Calculated properties

Task: estimate the r²SCAN+rVV10 result for RuTi7S24 (#1).
Answer: formation enthalpy -1.02 eV per atom

Task: estimate the HSEsol result for K4CS4 (#215) (no spin).
Answer: formation enthalpy -0.61 eV per atom

Task: estimate the r²SCAN+rVV10 result for Ba2Ca2P2O (I4/mmm).
Answer: formation enthalpy -1.94 eV per atom

Task: estimate the r2SCAN result for Mo5Li12O17 (#2).
Answer: formation enthalpy -2.20 eV per atom